Computed values

r²SCAN+rVV10 predicts that S on 1L 1T-SnS2 (one adsorbed atom) has a shortest adatom–S bond length at the global-minimum site of 1.99 Å, an adatom height at the lowest-energy site, relative to the outermost atom of the clean surface of 1.01 Å, a Bader charge in the ground-state adsorption site of -0.31 e and an abs(m_s) of the adatom from Hirshfeld partitioning, lowest-energy adsorption site of 0.00 μB.
r²SCAN+rVV10 gives a single Rh adatom on monolayer 1T-HfS2 a shortest adatom–S bond length at the global-minimum site of 2.31 Å, an adatom height at the lowest-energy site, relative to the outermost atom of the clean surface of 0.63 Å, a Bader charge in the ground-state adsorption site of 0.06 e and an abs(m_s) of the adatom from Hirshfeld partitioning, lowest-energy adsorption site of 0.71 μB.
r²SCAN+rVV10 predicts that a single Ni adatom on monolayer WS2 under 1.5% of biaxial tension has a shortest distance to an S atom at the transition state of the lowest-barrier hop of 2.02 Å, a height above the topmost atom of the clean surface at the saddle point of the lowest-barrier hop of 1.03 Å, a Bader charge at the saddle point of the lowest-barrier hop of 0.38 e and a Hirshfeld spin moment (absolute value) of the diffusing adatom at the top of the lowest hopping barrier of 0.00 μB.
r²SCAN+rVV10 predicts that Bi on 1L 1T-ZrS2 (one adsorbed atom) (remark: may depend on the cell and k-mesh) has a shortest distance to an S atom at the transition state of the lowest-barrier hop of 2.53 Å, a height above the topmost atom of the clean surface at the saddle point of the lowest-barrier hop of 2.17 Å, a Bader charge at the saddle point of the lowest-barrier hop of 0.57 e and a Hirshfeld spin moment (absolute value) of the diffusing adatom at the top of the lowest hopping barrier of 1.43 μB.